Simulation summary

crystal, case, theory, remark, "Zn 1s binding energy shift in the initial-state approximation, relative to the Zn mean in the pristine film [eV]", initial-state chemical shift of the Zn 1s XPS binding energy from the same atom's defect-free value [eV]
InGaZnO4 (amorphous), "Zn atom (neighbours O at 1.85, 1.91, 1.96 and 2.16 Å; nearest metal Zn at 2.75 Å; 2.4 Å from the defect) at an O vacancy (charge +2; the missing O was bonded to 1 In, 1 Ga and 1 Zn; nearest metals In at 2.1 Å, Ga at 2.3 Å, Zn at 2.4 Å, In at 3.0 Å and In at 3.4 Å)", DFT (r2SCAN), "not checked against measurements; a learned potential made the glass; without the cell's charged background, about 0.2 eV higher per unit of positive charge; with the core hole its sign may differ", 0.33, 0.48